At the B2GP-PLYP-D3(BJ)//ωB97X-D3(BJ) level, the gas-phase dissociation CoCp(CNMe) → Co(CNMe) + Cp (CNMe: methyl isocyanide) (remark: not checked against measurements) shows a bond dissociation energy at 0 K of 4.08 eV.
At the r2SCAN with semicore states level, an O atom (bonded to 2 In and 1 Ga at 1.83 to 2.24 Å) in non-crystalline InGaZnO4 formed by cooling at 3 kelvin per picosecond (defect-free quenched configuration #1) (remark: such values missed their lab check; a learned potential made the glass) shows a quadrupole coupling C_Q of ¹⁷O of 5.00 MHz.
According to B2GP-PLYP-D3(BJ)//ωB97X-D3(BJ), the gas-phase dissociation Si(NMe2) → Si + NMe2 (remark: not checked against measurements) has a bond dissociation energy at 0 K of 3.94 eV.
According to DFT (PBEsol), Zn and Ta co-doped wurtzite GaN (33.3% and 16.7% of cation sites, respectively) (unstressed, disorder represented by a single Ga24Zn16Ta8N48 quasirandom cell) (remark: not checked against measurements) has a static permittivity perpendicular to c (at fixed strain) of 12.32 and a static permittivity along c (at fixed strain) of 15.33.